DFT results

compound; space group; method; energy separation of the spin-split valence bands [meV]; conduction-band spin splitting [meV]
orthorhombic C4H10I3NOPb; P212121, No. 19; r2SCAN with spin–orbit coupling; 24; 31